r2SCAN+rVV10 run on neodymium gallium selenide (Nd2GaSe) (Cmcm), (010) slab finished: electron work function = 3.23 eV
DFT-r2SCAN run on samarium iridium antimonide (SmIrSb) (Pnma), (201) slab finished: electron work function = 3.37 eV
DFT-r2SCAN run on titanium gallium boride (Ti5Ga3B) (P63/mcm), (21-30) slab finished: electron work function = 4.62 eV
DFT-r2SCAN run on iron germanide (Fe13Ge2) (P-1), (100) slab finished: electron work function = 4.33 eV
DFT-PBEsol run on Sc4Zn (C2/m), (010) surface finished: electron work function = 3.24 eV
DFT-PBEsol run on (11-22) intermetallic Sc5MgIn3 surface (P63/mcm) finished: electron work function = 3.86 eV
DFT-r2SCAN run on Sc2CoAl8 (P4/mmm), (112) surface, no spin finished: electron work function = 4.21 eV
DFT-r2SCAN run on HoFeCo (Imma), (101) surface finished: electron work function = 2.81 eV